With r2SCAN meta-GGA, we obtain for HfSc<sub>2</sub>Ru<sub>2</sub>Ga (I4/mmm, No. 139) a polycrystalline transverse sound velocity of 2.881 km s⁻¹ and an elastic Debye temperature θ<sub>D</sub> of 370.2 K.

With DFT (PBEsol), we obtain for Cs<sub>2</sub>PbZn<sub>2</sub>S<sub>4</sub> (C2/m, No. 12) a polycrystalline transverse sound velocity of 1.900 km s⁻¹ and an elastic Debye temperature θ<sub>D</sub> of 210.1 K.

Calculations on Ti3NiAg2Al15 (Cm) with MACE-MPA-0 (machine-learned potential) yield a polycrystalline transverse sound velocity of 2.838 km s⁻¹ and an elastic Debye temperature θ<sub>D</sub> of 375.4 K.

Calculations on HgMoNiIr (I4/mmm, No. 139) with r2SCAN meta-GGA yield a polycrystalline transverse sound velocity of 2.153 km s⁻¹ and an elastic Debye temperature θ<sub>D</sub> of 291.2 K.